DFT results

Zn-substituted 4H-SiC (P63mc, 2.78% of Si atoms replaced, dopant density 1.3×10²¹ cm⁻³), charge-neutral periodic doping, hexagonal site bonded to 4 carbon atoms, cell fixed to the undoped r2SCAN lattice, dopant site symmetry 3m, no spin-orbit interaction / HSE06 on r2SCAN geometries (remark: not checked against measurements; another form is close in energy, and other methods may prefer it; the valence band edge is ill-defined) / shift of the lowest majority-spin VBM-derived level upon doping: -0.344 eV / spectral wt. (lowest VB-edge sublevel, maj. spin): 25 % / shift of the second-lowest majority-spin VBM-derived level upon doping: 0.133 eV / spectral weight of the second-lowest majority-spin level derived from the valence-band edge: 72 %
Si (Fd-3m) with Be on 1.56% of the Si sites (7.7×10²⁰ cm⁻³), periodic array of neutral dopants, at the undoped r2SCAN lattice, no spin-orbit coupling / TASK on r2SCAN geometries (remark: not checked against measurements) / doping-induced shift of the lowest sublevel of the split valence band edge: -0.759 eV / lowest-sublevel spectral weight of the split valence band edge E_v: 8 % / ΔE on doping of the 2nd-lowest split VBM level: 0.237 eV / spectral weight w of the second-lowest-lying state split from the VB edge: 91 %
cubic BN (F-43m) with C/(C+N) = 3.12% (2.7×10²¹ cm⁻³), neutral impurities periodically arranged on sites of -43m symmetry, undoped crystal's r2SCAN cell dimensions, no spin-orbit interaction / r2SCAN (remark: not checked against measurements; another form is close in energy, and other methods may prefer it) / doping-induced shift of the lowest sublevel of the split valence band edge: -0.984 eV / lowest-sublevel spectral weight of the split valence band edge E_v: 15 % / ΔE on doping of the 2nd-lowest split VBM level: 0.360 eV / spectral weight w of the second-lowest-lying state split from the VB edge: 85 %
GaAs (F-43m) at a substitutional Sn doping level of 6.9×10²⁰ cm⁻³ (As-site dopant fraction x = 3.12%), regularly spaced neutral dopants, constrained to the pristine r2SCAN cell, no SO coupling / TASK on r2SCAN geometries (remark: not checked against measurements) / doping-induced shift of the lowest sublevel of the split valence band edge: -0.571 eV / lowest-sublevel spectral weight of the split valence band edge E_v: 19 % / ΔE on doping of the 2nd-lowest split VBM level: 0.253 eV / spectral weight w of the second-lowest-lying state split from the VB edge: 80 %